FeB-type titanium monosilicide (space group Pnma), under biaxial strain of +1% in the (001) plane
functional: DFT (LDA)
computed VBM–CBM gap: 0.0 eV
measured: unstrained TiSi (Pnma): band gap = 0 eV (metallic, no gap)

CsRb3Te2 (space group P-4m2)
functional: DFT-HSE06
computed VBM–CBM gap: 2.5 eV

HfPd2 (space group Fmmm)
functional: DFT-PBEsol
computed VBM–CBM gap: 0.0 eV

Hf2CN (space group I41/amd)
functional: DFT-HSE06
computed VBM–CBM gap: 0.0 eV

Pt3Rh (space group Pm-3m), at 4 GPa
functional: DFT-HSE06
computed VBM–CBM gap: 0.0 eV

Fr2AsIBr4 (space group I4mm), constrained to the Fr2PIBr4 lattice
functional: DFT-HSE06
computed VBM–CBM gap: 3.3 eV

BaSrSn2N4 (space group I-4), -1% strain applied along the [110] axis
functional: DFT-HSE06
computed VBM–CBM gap: 2.3 eV

CsCuO2 (space group Cmcm)
functional: DFT-r2SCAN
computed VBM–CBM gap: 1.4 eV